First-principles data

[r2SCAN] amorphous phase of In-Ga-Zn-O with 2:1:1 cation stoichiometry, Zn atom (neighbours O at 1.94, 1.96, 1.98 and 2.01 Å; nearest metal Zn at 2.77 Å), defect-free, quenched sample 8 (remark: not checked against measurements; a learned potential made the glass): initial-state contribution to the Zn 1s binding energy shift from the average over Zn atoms in the defect-free film = -0.29 eV
[r2SCAN] amorphous oxide of In and Zn in the atomic ratio 1:2, Zn atom (with a share of the trapped electrons; neighbours O at 1.90 and 2.05 Å; nearest metal Zn at 2.39 Å; 1.72 Å from the defect) at an O vacancy (charge 0; the missing O was bonded to 1 In and 3 Zn; nearest metals Zn at 1.7 Å, Zn at 1.8 Å, In at 2.2 Å, Zn at 2.7 Å and In at 3.0 Å) (remark: not checked against measurements; a learned potential made the glass; it may ionize in a larger cell; includes a lasting rearrangement of the glass; with the core hole its sign may differ): initial-state contribution to the Zn 1s binding energy shift from the average over Zn atoms in the defect-free film = 1.17 eV, change in the atom's initial-state Zn 1s binding energy on introducing the defect = 0.95 eV
[r2SCAN] amorphous oxide of In and Zn in the atomic ratio 1:1, Zn atom (bonded to 4 O; 3.48 Å from the defect) at an O vacancy (charge 0; the missing O was bonded to 1 In and 2 Zn; nearest metals Zn at 1.4 Å, Zn at 1.7 Å, In at 1.9 Å, Zn at 3.4 Å and Zn at 3.5 Å) (remark: not checked against measurements; a learned potential made the glass; with the core hole its sign may differ): initial-state contribution to the Zn 1s binding energy shift from the average over Zn atoms in the defect-free film = -0.32 eV, change in the atom's initial-state Zn 1s binding energy on introducing the defect = 0.02 eV
[r2SCAN] amorphous oxide of Ga and Zn in the atomic ratio 1:2, Zn atom (bonded to 5 O; 2.94 Å from the defect) at an O vacancy holding two H (charge +2; as one H on metal and a hydroxyl; the missing O was bonded to 4 Zn; nearest metals Zn at 1.8 Å, Zn at 1.9 Å, Zn at 2.1 Å, Zn at 2.4 Å and Zn at 3.4 Å) (remark: not checked against measurements; a learned potential made the glass; without the cell's charged background, about 0.2 eV higher per unit of positive charge; with the core hole its sign may differ): initial-state contribution to the Zn 1s binding energy shift from the average over Zn atoms in the defect-free film = -0.36 eV, change in the atom's initial-state Zn 1s binding energy on introducing the defect = 0.22 eV
[r2SCAN] amorphous In-Ga-Zn oxide (In:Ga:Zn = 4:1:1), Zn atom (bonded to 4 O; 3.56 Å from the defect) at an O vacancy (charge 0; the missing O was bonded to 2 In, 1 Ga and 1 Zn; nearest metals Zn at 1.7 Å, Ga at 1.7 Å, In at 2.4 Å, In at 2.4 Å and Ga at 3.3 Å) (remark: not checked against measurements; a learned potential made the glass; with the core hole its sign may differ): initial-state contribution to the Zn 1s binding energy shift from the average over Zn atoms in the defect-free film = -0.23 eV, change in the atom's initial-state Zn 1s binding energy on introducing the defect = 0.07 eV
[r2SCAN] amorphous oxide of In and Zn in the atomic ratio 1:5, Zn atom (bonded to 4 O; 3.38 Å from the defect) at interstitial H (charge -1; as H on metal; nearest metals Zn at 1.6 Å, In at 1.9 Å, Zn at 2.2 Å, Zn at 3.1 Å and In at 3.2 Å) (remark: not checked against measurements; a learned potential made the glass; usually not the lowest form at this charge; includes a lasting rearrangement of the glass; without the cell's charged background, about 0.2 eV higher per unit of positive charge; with the core hole its sign may differ): initial-state contribution to the Zn 1s binding energy shift from the average over Zn atoms in the defect-free film = 0.30 eV, change in the atom's initial-state Zn 1s binding energy on introducing the defect = 0.19 eV
[r2SCAN] amorphous In-Ga-Zn oxide (In:Ga:Zn = 3:2:1), Zn atom (bonded to 4 O; to 5 O without the defect; 2.29 Å from the defect) at an O vacancy (charge +2; the missing O was bonded to 1 In, 1 Ga and 2 Zn; nearest metals In at 2.2 Å, Zn at 2.3 Å, Ga at 2.5 Å, Zn at 2.6 Å and In at 3.6 Å) (remark: not checked against measurements; a learned potential made the glass; includes a lasting rearrangement of the glass; without the cell's charged background, about 0.2 eV higher per unit of positive charge; with the core hole its sign may differ): initial-state contribution to the Zn 1s binding energy shift from the average over Zn atoms in the defect-free film = 0.49 eV, change in the atom's initial-state Zn 1s binding energy on introducing the defect = 0.58 eV
[r2SCAN] a-InGaZnO₄, Zn atom (bonded to 4 O; 2.34 Å from the defect) at an O vacancy with one H 2.3 Å away (charge -1; as H on metal; the missing O was bonded to 1 In and 2 Ga; the metals nearest to the vacant site are Ga at 1.5 Å, Zn at 1.6 Å, Zn at 2.3 Å, Ga at 2.5 Å and Ga at 3.0 Å) (remark: not checked against measurements; a learned potential made the glass; metals trap two of the electrons, and in HSE06 such forms are almost never as stable as charge +1; without the cell's charged background, about 0.2 eV higher per unit of positive charge; with the core hole its sign may differ): initial-state contribution to the Zn 1s binding energy shift from the average over Zn atoms in the defect-free film = 0.65 eV, change in the atom's initial-state Zn 1s binding energy on introducing the defect = 0.27 eV
[r2SCAN] amorphous Ga-Zn oxide (Ga:Zn = 1:5), Zn atom (bonded to 4 O; 3.43 Å from the defect) at an O vacancy (charge 0; the missing O was bonded to 1 Ga and 3 Zn; nearest metals Zn at 1.4 Å, Zn at 1.8 Å, Zn at 1.9 Å, Ga at 3.0 Å and Zn at 3.4 Å) (remark: not checked against measurements; a learned potential made the glass; includes a lasting rearrangement of the glass; with the core hole its sign may differ): initial-state contribution to the Zn 1s binding energy shift from the average over Zn atoms in the defect-free film = -0.39 eV, change in the atom's initial-state Zn 1s binding energy on introducing the defect = -0.23 eV
[r2SCAN] amorphous oxide of In and Zn in the atomic ratio 1:3, Zn atom (bonded to 4 O; 3.60 Å from the defect) at an O vacancy (charge 0; the missing O was bonded to 4 Zn; nearest metals Zn at 1.2 Å, Zn at 1.5 Å, Zn at 2.6 Å, Zn at 3.0 Å and Zn at 3.0 Å) (remark: not checked against measurements; a learned potential made the glass; it may ionize in a larger cell; includes a lasting rearrangement of the glass; with the core hole its sign may differ): initial-state contribution to the Zn 1s binding energy shift from the average over Zn atoms in the defect-free film = -0.09 eV, change in the atom's initial-state Zn 1s binding energy on introducing the defect = 0.11 eV
[r2SCAN] amorphous In-Zn oxide (In:Zn = 2:1), Zn atom (bonded to 4 O; 2.73 Å from the defect) at interstitial H (charge -1; as a hydroxyl; nearest metals In at 2.4 Å, In at 2.6 Å, Zn at 2.7 Å, Zn at 2.7 Å and In at 2.8 Å) (remark: not checked against measurements; a learned potential made the glass; it may ionize in a larger cell; metals trap two of the electrons, and in HSE06 such forms are almost never as stable as charge +1; without the cell's charged background, about 0.2 eV higher per unit of positive charge; with the core hole its sign may differ): initial-state contribution to the Zn 1s binding energy shift from the average over Zn atoms in the defect-free film = -0.40 eV, change in the atom's initial-state Zn 1s binding energy on introducing the defect = -0.25 eV
[r2SCAN] amorphous In-Ga-Zn oxide (In:Ga:Zn = 1:3:2), Zn atom (bonded to 4 O; 3.36 Å from the defect) at interstitial H (charge -1; as H on metal; nearest metals Zn at 1.8 Å, In at 2.0 Å, Zn at 2.6 Å, Ga at 2.8 Å and Ga at 2.9 Å) (remark: not checked against measurements; a learned potential made the glass; usually not the lowest form at this charge; without the cell's charged background, about 0.2 eV higher per unit of positive charge; with the core hole its sign may differ): initial-state contribution to the Zn 1s binding energy shift from the average over Zn atoms in the defect-free film = 0.26 eV, change in the atom's initial-state Zn 1s binding energy on introducing the defect = -0.05 eV
[r2SCAN] amorphous In-Ga-Zn oxide (In:Ga:Zn = 2:3:1), Zn atom (bonded to 5 O; to 4 O without the defect; 2.40 Å from the defect) at interstitial H (charge -1; as a hydroxyl; nearest metals Zn at 2.4 Å, In at 2.5 Å, In at 2.5 Å, Ga at 2.7 Å and Ga at 2.7 Å) (remark: not checked against measurements; a learned potential made the glass; metals trap two of the electrons, and in HSE06 such forms are almost never as stable as charge +1; without the cell's charged background, about 0.2 eV higher per unit of positive charge; with the core hole its sign may differ): initial-state contribution to the Zn 1s binding energy shift from the average over Zn atoms in the defect-free film = -0.47 eV, change in the atom's initial-state Zn 1s binding energy on introducing the defect = -0.30 eV
[r2SCAN] amorphous oxide of Ga and Zn in the atomic ratio 1:1, Zn atom (bonded to 4 O; 2.44 Å from the defect) at interstitial H (charge +1; as a hydroxyl; nearest metals Ga at 2.3 Å, Zn at 2.4 Å, Zn at 2.5 Å, Ga at 2.7 Å and Ga at 2.8 Å) (remark: not checked against measurements; a learned potential made the glass; without the cell's charged background, about 0.2 eV higher per unit of positive charge; with the core hole its sign may differ): initial-state contribution to the Zn 1s binding energy shift from the average over Zn atoms in the defect-free film = 0.71 eV, change in the atom's initial-state Zn 1s binding energy on introducing the defect = 0.39 eV
[r2SCAN] amorphous phase of In-Ga-Zn-O with 2:1:3 cation stoichiometry, Zn atom (bonded to 4 O; 3.84 Å from the defect) at an O vacancy holding one H (charge +1; as H on metal; the missing O was bonded to 3 In and 1 Zn; nearest metals In at 2.0 Å, Zn at 2.3 Å, In at 2.4 Å, In at 2.5 Å and Zn at 2.8 Å) (remark: not checked against measurements; a learned potential made the glass; without the cell's charged background, about 0.2 eV higher per unit of positive charge; with the core hole its sign may differ): initial-state contribution to the Zn 1s binding energy shift from the average over Zn atoms in the defect-free film = 0.45 eV, change in the atom's initial-state Zn 1s binding energy on introducing the defect = -0.14 eV
[r2SCAN] amorphous phase of In-Ga-Zn-O with 5:1:3 cation stoichiometry, Zn atom (bonded to 5 O; 3.99 Å from the defect) at an O vacancy holding one H (charge +1; as H on metal; the missing O was bonded to 2 In and 2 Zn; nearest metals Zn at 1.8 Å, In at 2.2 Å, In at 2.2 Å, Zn at 2.9 Å and Zn at 3.5 Å) (remark: not checked against measurements; a learned potential made the glass; without the cell's charged background, about 0.2 eV higher per unit of positive charge; with the core hole its sign may differ): initial-state contribution to the Zn 1s binding energy shift from the average over Zn atoms in the defect-free film = -0.21 eV, change in the atom's initial-state Zn 1s binding energy on introducing the defect = 0.06 eV
[r2SCAN] amorphous phase of In-Ga-Zn-O with 1:2:1 cation stoichiometry, Zn atom (bonded to 4 O; 3.11 Å from the defect) at interstitial H (charge -1; as a hydroxyl; nearest metals Ga at 2.5 Å, In at 2.7 Å, In at 3.0 Å, Ga at 3.1 Å and Zn at 3.1 Å) (remark: not checked against measurements; a learned potential made the glass; it may ionize in a larger cell; metals trap two of the electrons, and in HSE06 such forms are almost never as stable as charge +1; without the cell's charged background, about 0.2 eV higher per unit of positive charge; with the core hole its sign may differ): initial-state contribution to the Zn 1s binding energy shift from the average over Zn atoms in the defect-free film = -0.08 eV, change in the atom's initial-state Zn 1s binding energy on introducing the defect = 0.01 eV
[r2SCAN] amorphous oxide of Ga and Zn in the atomic ratio 2:1, Zn atom (bonded to 4 O; 3.65 Å from the defect) at interstitial H (charge -1; as a hydroxyl; nearest metals Ga at 2.4 Å, Zn at 2.4 Å, Zn at 2.5 Å, Ga at 3.0 Å and Ga at 3.4 Å) (remark: not checked against measurements; a learned potential made the glass; metals trap two of the electrons; includes a lasting rearrangement of the glass; without the cell's charged background, about 0.2 eV higher per unit of positive charge; with the core hole its sign may differ): initial-state contribution to the Zn 1s binding energy shift from the average over Zn atoms in the defect-free film = -0.45 eV, change in the atom's initial-state Zn 1s binding energy on introducing the defect = -0.04 eV
[r2SCAN] amorphous phase of In-Ga-Zn-O with 1:1:4 cation stoichiometry, Zn atom (bonded to 4 O; 2.54 Å from the defect) at interstitial H (charge -1; as a hydroxyl; nearest metals Zn at 2.3 Å, Zn at 2.5 Å, Zn at 2.5 Å, Zn at 2.6 Å and Zn at 2.9 Å) (remark: not checked against measurements; a learned potential made the glass; metals trap two of the electrons, and in HSE06 such forms are almost never as stable as charge +1; includes a lasting rearrangement of the glass; without the cell's charged background, about 0.2 eV higher per unit of positive charge; with the core hole its sign may differ): initial-state contribution to the Zn 1s binding energy shift from the average over Zn atoms in the defect-free film = 0.26 eV, change in the atom's initial-state Zn 1s binding energy on introducing the defect = 0.06 eV
[r2SCAN] amorphous In-Ga-Zn oxide (In:Ga:Zn = 2:1:2), Zn atom (bonded to 3 O; to 4 O without the defect; 2.49 Å from the defect) at an O vacancy with one H 2.2 Å away (charge -1; as H on metal; the missing O was bonded to 1 In and 3 Zn; the metals nearest to the vacant site are Zn at 1.5 Å, In at 1.9 Å, Zn at 2.4 Å, Zn at 2.5 Å and Zn at 3.7 Å) (remark: not checked against measurements; a learned potential made the glass; metals trap two of the electrons, and in HSE06 such forms are almost never as stable as charge +1; without the cell's charged background, about 0.2 eV higher per unit of positive charge; with the core hole its sign may differ): initial-state contribution to the Zn 1s binding energy shift from the average over Zn atoms in the defect-free film = 0.92 eV, change in the atom's initial-state Zn 1s binding energy on introducing the defect = 0.60 eV
[r2SCAN] amorphous phase of In-Ga-Zn-O with 4:2:3 cation stoichiometry, Zn atom (bonded to 4 O; 3.85 Å from the defect) at an O vacancy (charge 0; the missing O was bonded to 1 In, 1 Ga and 1 Zn; nearest metals Ga at 1.7 Å, Zn at 1.9 Å, In at 2.4 Å, Zn at 3.0 Å and Zn at 3.5 Å) (remark: not checked against measurements; a learned potential made the glass; with the core hole its sign may differ): initial-state contribution to the Zn 1s binding energy shift from the average over Zn atoms in the defect-free film = 0.11 eV, change in the atom's initial-state Zn 1s binding energy on introducing the defect = 0.02 eV
[r2SCAN] amorphous phase of In-Ga-Zn-O with 5:1:6 cation stoichiometry, Zn atom (bonded to 4 O; 2.80 Å from the defect) at interstitial H (charge +1; as a hydroxyl; nearest metals Zn at 2.5 Å, Zn at 2.5 Å, Zn at 2.5 Å, Zn at 2.6 Å and Zn at 2.8 Å) (remark: not checked against measurements; a learned potential made the glass; includes a lasting rearrangement of the glass; without the cell's charged background, about 0.2 eV higher per unit of positive charge; with the core hole its sign may differ): initial-state contribution to the Zn 1s binding energy shift from the average over Zn atoms in the defect-free film = 0.17 eV, change in the atom's initial-state Zn 1s binding energy on introducing the defect = -0.03 eV